We ran hybrid DFT (HSE06) on the (11-20) surface of RbZnP (space group P-6m2) (12.2 Å film) and found that its calculated minimum direct energy gap is 1.929 eV.
We ran EAM (force field) on FeCo3Pt2Ni6 (space group Immm) and found that its VRH shear modulus G is 64.56 GPa, its modulus of elasticity (Hill average) is 174.0 GPa, its highest zone-center phonon frequency of the computed cell is 300.7 1/cm, its FePt5Ni6–FeCo5Ni6 mixing energy (Immm endmembers as reference) is -23.96 meV per atom, its Poisson's ratio (Voigt–Reuss–Hill average) is 0.347 and its vL (polycrystal) is 4.819 km s⁻¹.
We ran PET-OMat-S (machine-learned potential) on MnGaSi (space group I4/mmm) and found that its bulk elastic modulus is 129 GPa.
When a neutral Se-site vacancy (site 3 of 3) in Ga2Se3 (space group C2/m, #12) (supercell size: 30 atoms) is calculated with DD-r2SCANH, the calculated widest band gap in the vicinity of the Fermi level is 2.486 eV and the calculated occupied-unoccupied gap is 2.486 eV. Experimentally, undoped Ga2Se3 (phase not stated) has a band gap of 1.98 eV.